Calculated properties

An O atom (bonded to 2 In and 1 Ga; 2.73 Å from the defect) at interstitial H (charge -1; as H on metal; nearest metals In at 1.8 Å, Zn at 2.0 Å, In at 2.2 Å, In at 2.7 Å and Zn at 2.8 Å) in InGaZnO₄ in the amorphous state was studied in r2SCAN meta-GGA (remark: not checked against measurements; a learned potential made the glass; usually not the lowest form at this charge; without the cell's charged background, about 0.2 eV higher per unit of positive charge; with the core hole its sign may differ), where its initial-state O 1s binding-energy shift (relative to its element's mean in the defect-free film) equals -0.47 eV and its initial-state O 1s binding-energy shift (relative to the same atom without the defect) equals -0.20 eV.